DFT results

otherwise clean silicon (001)-(2×1) surface, reaction PH* → P* + H* (decomposition of an adsorbed fragment; the group's H moves to a surface Si atom that is bonded to its site) bridging neighbouring atoms of two dimers in one row (Si and Si), 2.36 nm² cell / rev-vdW-DF2//r2SCAN+rVV10 (remark: r2SCAN+rVV10 missed its lab check on barriers; a state with two lone dangling bonds may have a lower, spin-polarized form; other bonds change too; the path was followed in a higher electronic state; the surface rearranged as it relaxed) / E$_a$ from the start of the path: 0.88 eV / activation energy for the back reaction: 0.86 eV
α-cristobalite SiO$_2$(101) slab terminated with F at an areal density of 4.9 nm⁻², etch step (*O)2SiF2 + CHF3(g) → (*O)SiF3 + *OCHF2 (CHF3 breaking the Si-O back bond; once the site has reacted with 1 HF), 1.63 nm² cell / r2SCAN+rVV10 (remark: this method missed its lab check on barriers) / intrinsic activation barrier (referenced to the adsorbed reactants): 2.66 eV / barrier height relative to the separated reactants: 2.37 eV / energy barrier for the reverse reaction: 2.35 eV / overall barrier height (largest energy of any state relative to any preceding state): 2.66 eV